DFT results

Crystal; Case; Method; Remark; ¹⁷O quadrupole coupling C_Q (eQV_zz/h) [MHz]
a-InGaZnO4 (cooling rate 3 K/ps); "O atom (bonded to 1 In, 2 Ga and 1 Zn; 2.63 Å from the defect) at interstitial H (charge -1; as a hydroxyl; nearest metals Ga at 2.4 Å, Ga at 2.4 Å, In at 2.6 Å, In at 2.7 Å and In at 2.9 Å)"; HSE06 on r²SCAN geometries; "such values missed their lab check; a learned potential made the glass; metals trap two of the electrons, and in HSE06 such forms are almost never as stable as charge +1"; -1.21